First-principles data

formula & space group & case & theory & remark & result \\
\hline
ceria (CeO2) & - & point defect Ni_i & DD-RSH-CAM & this charge state isn't settled & nearest-neighbor Ni-O distance (charge state +6) 2.00 Å; nearest-neighbor Ni-O distance (charge state +5) 1.90 Å; nearest-neighbor Ni-O distance (charge state +2) 2.15 Å; nearest-neighbor Ni-O distance (charge state 0) 2.02 Å \\
B-Nb2O5 & C2/c & interstitial Ni & r²SCAN & - & nearest-neighbor Ni-O distance (charge state +4) 1.83 Å; nearest-neighbor Ni-O distance (charge state +3) 1.85 Å; nearest-neighbor Ni-O distance (charge state +2) 1.95 Å; nearest-neighbor Ni-O distance (charge state +1) 1.89 Å; nearest-neighbor Ni-O distance (charge state 0) 1.80 Å \\
α-quartz GeO2 & #152 & point defect Ni_i & DD-RSH-CAM & - & nearest-neighbor Ni-O distance (charge state +4) 1.98 Å; nearest-neighbor Ni-O distance (charge state +3) 2.05 Å; nearest-neighbor Ni-O distance (charge state +2) 1.99 Å; nearest-neighbor Ni-O distance (charge state +1) 2.07 Å; nearest-neighbor Ni-O distance (charge state 0) 1.90 Å; nearest-neighbor Ni-O distance (charge state -1) 2.04 Å \\
YAG (Y3Al5O12) & Ia-3d & interstitial Ni & r²SCAN & - & nearest-neighbor Ni-O distance (charge state +4) 1.80 Å; nearest-neighbor Ni-O distance (charge state +2) 1.86 Å; nearest-neighbor Ni-O distance (charge state 0) 1.79 Å \\